Crystal; Symmetry; Method; Result
Sc₂HfZn; #123; r2SCAN; "states at Fermi level with spin-orbit coupling 0.85 per eV per atom; cohesive energy with spin-orbit coupling 4.05 eV/atom"
ScTi₂Ir₂; #63; r2SCAN; "states at Fermi level with spin-orbit coupling 0.55 per eV per atom; cohesive energy with spin-orbit coupling 6.03 eV/atom"
Tl₃NpTe₄; #65; r2SCAN+rVV10; states at Fermi level with spin-orbit coupling 0.46 per eV per atom
La2UZrN4; P2/m; r2SCAN; states at Fermi level with spin-orbit coupling 0.34 per eV per atom
Pd₃CuSb; #11; r2SCAN; states at Fermi level with spin-orbit coupling 0.28 per eV per atom
La5PdTe4; I4/mmm; r2SCAN+rVV10; states at Fermi level with spin-orbit coupling 0.72 per eV per atom
Sc3CoSb2; Pnma; r2SCAN; states at Fermi level with spin-orbit coupling 0.45 per eV per atom
Hf₂CuZn₁₆; #160; r2SCAN; "states at Fermi level with spin-orbit coupling 0.20 per eV per atom; cohesive energy with spin-orbit coupling 2.21 eV/atom"